Calculated properties

PBEsol run on thortveitite-type In2Ge2O7 in C2/m, Cr substituting for In, 1 in 6 finished: total magnetization of the cell = 3 μB, maximum local spin moment = 2.498 μB
PBEsol run on tetragonal InAlSb2 in P-4m2, no. 115, neutral V(In) center, 32-atom supercell (remark: doubtful) finished: total magnetization of the cell = 0.012 μB, maximum local spin moment = 0.000 μB
HSEsol run on tetragonal NiCo2O4 (nickel cobaltite) in I4_1/amd, no. 141, neutral V(Ni) center, 28-atom supercell finished: total magnetization of the cell = 8 μB, maximum local spin moment = 1.971 μB
PBEsol run on rhombohedral GaAl6P6As in R3m, no. 160, neutral V(P) center (site 2 of 6), 42-atom supercell (remark: doubtful) finished: total magnetization of the cell = 0.374 μB, maximum local spin moment = 0.035 μB